Simulation summary

Q: What does r2SCAN0 give for tetragonal HgCdSeTe [P-4m2]?
A: The calculated largest E_g near the Fermi energy is 1.337 eV and the calculated electronic gap between occupied and empty levels is 1.337 eV.

Q: What does HSE06 give for a Cd_Zn center in monoclinic Al3Zn [C2/m] (1-in-9 replacement)?
A: The substitution energy E_sub is 0.34 eV.

Task: estimate the HSE06 result for rhombohedral Ni2Ru5 (11-20) [R-3m] (4.0-Å-thick slab) (remark: doubtful: it includes the strain energy of another functional's geometry).
Answer: surface energy γ 2.74 J/m²

Q: What does HSE12s give for hexagonal Al3RhCa2 [P6_3/mmc]?
A: The calculated energy band gap is 0.00 eV.

Q: What does SevenNet-l3i5 (machine-learned potential) give for rhombohedral Be3Ba3As2PH3 [R3]?
A: The enthalpy of formation is -0.66 eV per atom.

Task: estimate the DD-RSH-CAM result for cubic In2Si2O7 (indium pyrosilicate) [Fd-3m].
Answer: calculated largest E_g near the Fermi energy 5.224 eV and calculated electronic gap between occupied and empty levels 5.224 eV

Q: What does PET-OMat-S (machine-learned potential) give for K2Ag2ZrS4 [C222]?
A: The atomic volume is 27.3 Å³ per atom.

Task: estimate the PET-MAD-S 1.6 (machine-learned potential) result for a Ga_Ge center in skutterudite Pt4SrGe12 (1-in-24 replacement).
Answer: substitution energy E_sub -0.10 eV

Task: estimate the r2SCAN result for a Ti_Ga^0 center in tetragonal GaTi2 [I4/mmm] (27-atom cell, Ga-rich growth conditions).
Answer: defect formation enthalpy ΔH_f 1.84 eV

Task: estimate the PBEsol+SOC result for tetragonal Pt7V (100) [I4/mmm] (3.9-Å-thick slab) (remark: doubtful: it includes the strain energy of another functional's geometry).
Answer: surface energy γ 2.32 J/m²

Q: What does PBEsol give for trigonal NiSiP2 [P3m1]?
A: The bulk modulus is 115 GPa.

Q: What does r2SCAN+D3(BJ)-ATM+SOC give for trigonal MoNbTi [P3m1]?
A: The near-Fermi-level density of states (DOS, window half-width ≈ 0.2 eV) is 1.107 states/eV per atom and the average band velocity magnitude at E_F is 3.385 10⁵ m/s.

Task: estimate the PBEsol result for tetragonal AuRhZr [I4mm].
Answer: lowest ω_opt(Γ) (< 0 if imaginary) 117.3 cm^-1

Q: What does HSE06 give for tetragonal ZnIr3Ru2 (110) [P4/mmm] (11.5-Å-thick slab)?
A: The near-Fermi-level density of states (DOS, window half-width ≈ 0.2 eV) is 0.704 states/eV per atom.

Q: What does HSE06 give for monoclinic Sn2BaRb2Se4 [C2/m]?
A: The calculated largest E_g near the Fermi energy is 1.177 eV and the calculated electronic gap between occupied and empty levels is 1.177 eV.

Task: estimate the r2SCAN+rVV10 result for a neutral As-on-N antisite in CaMn2NAs [Cmcm] (30-atom cell, from the pure elements) (remark: doubtful: it includes the strain energy of another functional's geometry).
Answer: defect formation enthalpy ΔH_f 1.34 eV

Q: What does MVS give for trigonal Al2Ga3InN6 [P31m]?
A: The calculated largest E_g near the Fermi energy is 2.934 eV and the calculated electronic gap between occupied and empty levels is 2.934 eV.

Q: What does r2SCAN give for the (100) surface of CaZnGa3 [I4mm] (6.2 Å film)?
A: The electron work function is 4.01 eV.

Task: estimate the PBEsol result for an Ag_Ge center in ilmenite-type zinc metagermanate [R-3] (1-in-8 replacement).
Answer: net spin magnetization integrated over the cell 1 μB and maximum site-projected spin moment 0.344 μB

Q: What does r2SCAN give for orthorhombic Ni6PtMo [Fmmm]?
A: The calculated energy band gap is 0.00 eV.

Task: estimate the r2SCAN result for Ge substituting for Al (site 1 of 4) in Mg3LaAl8 [P3m1] (12.5% Ge).
Answer: near-Fermi-level density of states (DOS, window half-width ≈ 0.4 eV) 0.416 states/eV per atom

Task: estimate the HSE06 result for rhombohedral AgPdPt2Mg4 (11-20) [R-3m] (6.7-Å-thick slab).
Answer: electron work function 4.10 eV

Q: What does LDA give for a Pb_In center in cubic InMg7 [Fm-3m] (1-in-8 replacement) (remark: doubtful: it includes the strain energy of another functional's geometry)?
A: The substitution energy E_sub is 0.08 eV.

Task: estimate the LDA result for a sheet of SnWMoS6 [Cm] (2 layers).
Answer: electron affinity (EA) 5.26 eV